Simulation summary

Br3 Cd1 (No. 5) | DFT-PBEsol | average nearest-neighbor distance at the 2-coordinate Br site 2.585 Å